Simulation summary

rhombohedral SnBiSbTe4 in No. 160, 2D slab, 1 layer by rev-vdW-DF2 => nearest-neighbor distance averaged over all atoms 3.052 Å, geometric thickness (center to center of the outermost atoms) 11.45 Å, unit-cell edge length a 4.355 Å
tetragonal MoO2, (100) slab, 11.7 Å film by DFT-PBE => nearest-neighbor distance averaged over all atoms 1.978 Å, slab thickness between the outermost nuclei 11.37 Å, minimum interatomic distance 1.921 Å